Computed values

## gallium(III) nitride, vacancy on the Ga sublattice complexed with In incorporated on the Ga sublattice (VGa–InGa), charge -2, spin 1/2, about Cs symmetry, nucleus: N with 4 Ga at 1.94 to 1.97 Å, 2.96 Å from the atom with the most spin, mean of 2 alike
r²SCAN on HSE06 geometries results
remark: in a test radical the isotropic part was over 25% off the all-electron value
isotropic ¹⁴N hfcc: 5.64 MHz
axial part b of the ¹⁴N hyperfine interaction (A∥ = a_iso + 2b): 2.38 MHz

## h-BN (P63/mmc), N on B's site next to interstitial H, at the measured lattice, charge -2, spin 1/2, about C1 symmetry, nucleus: N with 1 N at 1.35 Å and 2 B at 1.44 to 1.51 Å, 1.35 Å from the atom with the most spin
DD-PBE0 on HSE06 geometries results
isotropic ¹⁴N hfcc: 44.2 MHz
axial part b of the ¹⁴N hyperfine interaction (A∥ = a_iso + 2b): 20.7 MHz
C_Q(¹⁴N): 3.58 MHz
Voronoi spin population of the atom: 0.345 electrons